Simulation summary

KAuCdS2 in P2/c by PET-MAD-S 1.6 (machine-learned potential) -> shear modulus (Hill average) 9.89 GPa, Young's modulus (Hill average) 26.14 GPa, Poisson's ratio (Hill average) 0.321, longitudinal speed of sound in a polycrystal 2.677 km/s, transverse speed of sound in a polycrystal 1.375 km/s, elastic Debye temperature 154.4 K